First-principles data

O4 Pt1 V1 (Cmmm) | r²SCAN+U | maximum atomic magnetic moment μ_max: 0.84 μB | saturation magnetization: 0.00 T | magnetic energy difference ΔE = E_other − EFM (lowest-energy other order): -17 meV per magnetic atom
Cl1 Se1 Ti1 (P21/m) | HSE06+D3 | maximum atomic magnetic moment μ_max: 0.78 μB | saturation magnetization: 0.00 T | magnetic energy difference ΔE = E_other − EFM (lowest-energy other order): -13 meV per magnetic atom
Al3 Fe8 (R-3m) | r²SCAN+rVV10 | maximum atomic magnetic moment μ_max: 2.68 μB | saturation magnetization: 1.72 T | magnitude of the spin polarisation of the Fermi-level density of states: 68 % | magnetic energy difference ΔE = E_other − EFM (lowest-energy other order): 18 meV per magnetic atom
Mg16Cr7PN24 (Pm) | DFT (r2SCAN) (remark: the magnetic order is undecided) | maximum atomic magnetic moment μ_max: 0.90 μB | saturation magnetization: 0.15 T
Nb3V2Ge3 (P63/mcm) | DFT (r2SCAN) (remark: the magnetic order is undecided) | maximum atomic magnetic moment μ_max: 0.09 μB | saturation magnetization: 0.04 T | magnitude of the spin polarisation of the Fermi-level density of states: 17 % | magnetic energy difference ΔE = E_other − EFM (lowest-energy other order): 3 meV per magnetic atom
La6 Nb1 O12 (R-3) | r²SCAN+rVV10 | maximum atomic magnetic moment μ_max: 0.15 μB | saturation magnetization: 0.04 T | magnitude of the spin polarisation of the Fermi-level density of states: 100 % | magnetic energy difference ΔE = E_other − EFM (lowest-energy other order): 11 meV per magnetic atom
Cr1 S2 (P-3m1) | r²SCAN+rVV10 | maximum atomic magnetic moment μ_max: 2.43 μB | saturation magnetization: 0.48 T | magnitude of the spin polarisation of the Fermi-level density of states: 70 % | magnetic energy difference ΔE = E_other − EFM (lowest-energy other order): 45 meV per magnetic atom
Ca12V7WO32 (P1) | DFT (r2SCAN) (remark: the magnetic order is undecided) | maximum atomic magnetic moment μ_max: 0.66 μB | saturation magnetization: 0.02 T | magnetic energy difference ΔE = E_other − EFM (lowest-energy other order): 0.0 meV per magnetic atom